## O3-RhNaO₂ (R-3m), Mg substituting for Na (Mg_Na)
r2SCAN with HSE06 band edges results
remark: further charges may be stable
(0/+1) thermodynamic transition level above the valence band edge: 2.67 eV
(0/+1) thermodynamic transition level below the conduction band edge: 0.55 eV

## Be₂RbP₃O₁₀ (C2/c), Cu substituting for Be (Cu_Be)
DFT-HSE06 results
(0/+1) thermodynamic transition level above the valence band edge: 0.34 eV
(0/+1) thermodynamic transition level below the conduction band edge: 7.25 eV
(-1/0) thermodynamic transition level above the valence band edge: 4.41 eV
(-1/0) thermodynamic transition level below the conduction band edge: 3.19 eV

## lithium aluminum telluride (I-42d), Li vacancy (V_Li)
DFT-HSE06 results
remark: further charges may be stable
(0/+1) thermodynamic transition level above the valence band edge: 0.00 eV
(0/+1) thermodynamic transition level below the conduction band edge: 3.08 eV
(-1/0) thermodynamic transition level above the valence band edge: 0.38 eV
(-1/0) thermodynamic transition level below the conduction band edge: 2.70 eV

## chalcopyrite BeSiAs₂ (I-42d), As self-interstitial (Asᵢ)
r2SCAN with HSE06 band edges results
remark: further charges may be stable
(-1/+1) thermodynamic transition level above the valence band edge: 0.92 eV
(-1/+1) thermodynamic transition level below the conduction band edge: 0.73 eV

## tetragonal YOF (P4/nmm), O vacancy
DD-RSH-CAM results
remark: further charges may be stable
(-2/-1) thermodynamic transition level above the valence band edge: 7.51 eV
(-2/-1) thermodynamic transition level below the conduction band edge: 0.89 eV

## beta-silicon nitride, B–O defect pair (B_Si–Oᵢ)
DFT-HSE06 results
remark: B_Si–O_i(+1) can rearrange into a lower defect; B_Si–O_i(0) can rearrange into a lower defect; B_Si–O_i can rearrange into a lower defect
(0/+1) thermodynamic transition level above the valence band edge: 0.38 eV
(0/+1) thermodynamic transition level below the conduction band edge: 5.40 eV

## ScCuSrS₃ (Cmcm), H interstitial (Hᵢ)
r2SCAN with HSE06 band edges results
(-1/+1) thermodynamic transition level above the valence band edge: 1.52 eV
(-1/+1) thermodynamic transition level below the conduction band edge: 0.37 eV

## TaI₂Cl₃ (P-1), I vacancy (V_I), 2i position, fractional coordinates 0.5, 0.61, 0.35
DD-RSH-CAM results
remark: further charges may be stable
(0/+1) thermodynamic transition level above the valence band edge: 1.82 eV
(0/+1) thermodynamic transition level below the conduction band edge: 1.51 eV
(-1/0) thermodynamic transition level above the valence band edge: 2.82 eV
(-1/0) thermodynamic transition level below the conduction band edge: 0.52 eV